Q: What does HSE06 give for Ni2CuV18P3 (P3, #143)?
A: The average DOS within approximately ±0.4 eV of the Fermi level is 0.719 states/eV per atom.

Task: estimate the r²SCAN+SOC result for Sn substituting for Te (site 1 of 3) in 1T'-TaTe2 (C2/m) (8.33% Sn).
Answer: average DOS within approximately ±0.4 eV of the Fermi level 0.475 states/eV per atom

Q: What does MS-B86bl give for CuV5 (C2/m, #12)?
A: The average DOS within approximately ±0.4 eV of the Fermi level is 1.151 states/eV per atom.

Task: estimate the PBEsol result for Zr2Mo3Si4 (P21/c).
Answer: average DOS within approximately ±0.4 eV of the Fermi level 0.578 states/eV per atom

Q: What does r2SCAN give for a neutral Ba monovacancy (9-fold site) in Ba2As (Pnma, #62) (24-atom supercell)?
A: The average DOS within approximately ±0.4 eV of the Fermi level is 0.750 states/eV per atom.

Task: estimate the HSE03 result for Cd at the In position (site 1 of 2) in InAg2 (P-62m, #189) (dopant: Cd, 16.7%) (remark: doubtful: the k-mesh, or the interpolation on it, may be too coarse).
Answer: average DOS within approximately ±0.4 eV of the Fermi level 0.211 states/eV per atom

Task: estimate the PBEsol result for Sn2PtNi3La4 (Cm, #8).
Answer: average DOS within approximately ±0.4 eV of the Fermi level 0.732 states/eV per atom and mixing energy relative to La2Ni2Sn and La2Pt2Sn in the Cmmm structure -5.301 meV per atom

Q: What does r²SCAN+SOC give for a neutral Ru-on-Ti antisite defect (site 1 of 4) in Ni3RuTi4Si4 (Pm, #6) (24-atom supercell)?
A: The average DOS within approximately ±0.4 eV of the Fermi level is 0.622 states/eV per atom.